Simulation summary

Formula & System & Theory & Longest Si–H bond in the adsorbed species [angstrom] & Si-Si bond length of the adsorbed species [angstrom] \\
\hline
Si₂H₆ on silicon-terminated tetragonal WSi₂(112) with a pre-existing N(CH₃)₂ coverage of 4.0 per nm² & 1.24 nm² cell & rev-vdW-DF2 & 1.50 & 2.35 \\